Calculated properties

According to r²SCAN+rVV10 with HSE06 band edges, P-3m1 Mg3Nb6O11(11-20) on Pm-3m BaSnO3(110), fit 2 has a valence band offset (Mg3Nb6O11 relative to BaSnO3) of 2.84 eV and a conduction band offset (Mg3Nb6O11 relative to BaSnO3) of 1.44 eV. According to r2SCAN, ZnIn2GeN4 (space group I-42m) has a net magnetization of 0.00 μB per atom.